Computed values

crystal, symmetry, system, method, remark, V/N [Å3/atom]
Zr₃S₂Se₂Te₂, #156, -, r2SCAN+D3(BJ), -, 26.3
Sn₃GaPd₂Ca₂, #8, at 0.5 GPa, r2SCAN, -, 21.9
Ba4SiGe3, Cm, +0.8% uniaxial strain along [010], r2SCAN, -, 32.9
Pd₂PtCoSi₅, #156, +1.5% uniaxial strain along [0001], r2SCAN, -, 15.3
TiZnCu₂S₄, #31, -, PBEsol, -, 18.4
La2Rh2PdGe3, Amm2, -, PET-MAD-S 1.6 (machine-learned potential), -, 20.0
Ba2AlO3Br, P4/nmm, -, MS1, -, 19.1
Zn₂STe, #122, -, PBEsol, -, 23.1
In₂Pd₄LuMg, #166, +0.75% uniaxial strain along [0001], PET-MAD-S 1.6 (machine-learned potential), -, 17.6
RbCs₃O₂, #115, -, SCAN+rVV10, -, 29.1
Sn₃Au₆In₂Sr₄Ge₅, #42, -, PET-MAD-S 1.6 (machine-learned potential), -, 23.6
PbSn₃Ag₂, #224, -, PBEsol, -, 25.5
TiPt2Al5, I4/mmm, -1.2% uniaxial strain along [100], HSE06, -, 15.0
NiCdOS, #129, -, PBEsol, -, 15.0
YLuN2, P-3m1, +2.4% biaxial strain in the (0001) plane, PET-MAD-S 1.6 (machine-learned potential), -, 14.5
ZnSnPbSe₃, #107, at 4 GPa, PBEsol, -, 23.3
PbSrPBr, #25, -, LDA, -, 38.1
Ni₃Fe₄, #139, -1.2% uniaxial strain along [001], EAM (force field), doubtful: it relaxed to a cell whose proportions differ from the given one's by over 8%, 10.8
Rh7Au, Fm-3m, -, r2SCAN+D3(BJ)-ATM+SOC, -, 14.1
BiSn₂Ag₆Au₃, #156, -, r2SCAN, -, 19.9
GeSiO₄, #109, +3% biaxial strain in the (001) plane, PET-OMAD-S (machine-learned potential), -, 9.0
AgLi₃Sr₄Te₄F₄, #121, -2% uniaxial strain along [110], MACE-MPA-0 (machine-learned potential), -, 22.6
Hf4Ag3PdCu4, Cmmm, -, PBEsol, -, 16.1
CrTe₂, #58, -, PET-OMat-S (machine-learned potential), not the ground state, 24.7